Simulation summary

We ran HISS + transition-state theory with r²SCAN prefactors on an O vacancy in amorphous InGaZnO4 (cooled at 3 K/ps) (remark: a learned potential made the glass; not checked against measurements) and found that its standard deviation over samples of the activation energy of the defect's diffusivity at charge +2, 100 to 400 °C is 0.19 eV.

We ran HSE06 + transition-state theory with r²SCAN prefactors on oxygen vacancy (V_O) in amorphous indium gallium oxide with In:Ga = 1:2 (remark: a learned potential made the glass; not checked against measurements) and found that its standard deviation over samples of the activation energy of the defect's diffusivity at charge +2, 100 to 400 °C is 0.39 eV.